Calculated properties

With DFT-r2SCAN, we obtain for CuPd12Mg3 (space group P4/mmm, No. 123) an E_f of -0.36 eV atom⁻¹.
With r2SCAN+rVV10, we obtain for GaAuBrCl3 (space group P1, No. 1) an E_f of -0.89 eV atom⁻¹.